Calculated properties

With PBEsol on HSE06 geometries, we obtain for a substitutional Pt dopant in Ge (at the measured lattice, charge -1, spin 1/2, about Cs symmetry, nucleus: Pt with 4 Ge at 2.37 to 2.39 Å, part of the defect and with the most spin) (remark: transition-metal guests' couplings missed their lab check; not a gapped ground state in this method; sensitive to the k-mesh; much of the isotropic part may be the PAW potential's error; rough, as it's sensitive to the k-mesh; the orbital term is left out, and may be large) an isotropic hfcc for ¹⁹⁵Pt of 6.07 MHz.
Calculations on Pt on Ti's site in rutile TiO2 in P42/mnm (charge +1, spin 1/2, about C1 symmetry, nucleus: Pt with 6 O at 1.90 to 1.99 Å, part of the defect, 1.9 Å from the atom with the most spin) with DD-PBE0 on HSE06 geometries (remark: transition-metal guests' couplings missed their lab check; much of the isotropic part may be the PAW potential's error; the orbital term is left out, and may be large) yield an isotropic hfcc for ¹⁹⁵Pt of -515 MHz.